Calculations on neutral H at an interstitial site (Hᵢ) in wurtzite BN (36-atom cell) with WC yield a M_tot per cell of 1 Bohr magnetons and a highest spin moment of any atom of 0.151 Bohr magnetons.
With PBEsol, we obtain for the neutral O vacancy (VO) (next to 1 Ti) in tetragonal perovskite BaTiO₃ (30-atom cell) (remark: doubtful: the moment doesn't fit the electron count, so bands are partly filled on this k-mesh) a M_tot per cell of 1.141 Bohr magnetons and a highest spin moment of any atom of 0.087 Bohr magnetons.
Calculations on the neutral B vacancy (VB) in cristobalite-type BPO₄ (space group I-4) (48-atom cell) with PBE+D3(BJ) yield a M_tot per cell of 3 Bohr magnetons and a highest spin moment of any atom of 0.488 Bohr magnetons.
With r²SCAN, we obtain for Br on the Cl site (BrCl) in H₄MnO₂Cl₂ (space group C2/m) (1 in 8) (remark: not the ground state) a M_tot per cell of 20 Bohr magnetons and a highest spin moment of any atom of 4.555 Bohr magnetons.
With r²SCAN, we obtain for Hf on the Lu site (HfLu) in GeLuScTiO₆ (space group R3) (1 in 4) a M_tot per cell of 1 Bohr magnetons and a highest spin moment of any atom of 0.232 Bohr magnetons.
With r²SCAN, we obtain for the neutral C vacancy (VC) in rhodochrosite (MnCO₃) (space group R-3c) (40-atom cell) a M_tot per cell of 2 Bohr magnetons and a highest spin moment of any atom of 4.268 Bohr magnetons.
With PBEsol+D3, we obtain for the neutral Al vacancy (VAl) in ordered Al₀.₇₅Ga₀.₂₅As (space group P-43m) (32-atom cell) (remark: doubtful: the moment doesn't fit the electron count, so bands are partly filled on this k-mesh) a M_tot per cell of 1.786 Bohr magnetons and a highest spin moment of any atom of 0.119 Bohr magnetons.
Calculations on As substituting for Se (site 3 of 3) in In3GaTeSe3 (space group P3m1) (8.33% As) with PBE+D3(BJ) (remark: doubtful) yield a M_tot per cell of 0.143 Bohr magnetons and a highest spin moment of any atom of 0.014 Bohr magnetons.
With optB88-vdW, we obtain for F substituting for O in LiNbO2 (space group P63/mmc) (1 in 16) (remark: doubtful) a M_tot per cell of 0.122 Bohr magnetons and a highest spin moment of any atom of 0.032 Bohr magnetons.
Calculations on the neutral Ga vacancy (VGa) (site 3 of 3) in InGa₃AlAs₅ (space group Cm) (30-atom cell) with vdW-DF-cx (remark: doubtful) yield a M_tot per cell of 0.997 Bohr magnetons.
With PBE, we obtain for C on the N site (CN) (site 1 of 2) in Li₄H₃ZnN₃ (space group Imm2) (16.7% C) a M_tot per cell of 1 Bohr magnetons and a highest spin moment of any atom of 0.327 Bohr magnetons.
Calculations on C on the N site (CN) (next to 1 Ge and 3 Si) in GeSi₂N₄ (space group Imma) (6.25% C) with PBEsol (remark: doubtful) yield a M_tot per cell of 0.456 Bohr magnetons and a highest spin moment of any atom of 0.111 Bohr magnetons.